Simulation summary

Q: What does DFT-HSE06 give for Cs3CuF12Pb4 [I-42m]?
A: The calculated smallest valence-to-conduction band separation at the same k-point is 2.76 eV, the calculated energy gap including spin-orbit interaction is 2.57 eV, the mass density is 5.34 g/cc and the energy above the lowest-energy combination of other phases is 74 meV per atom.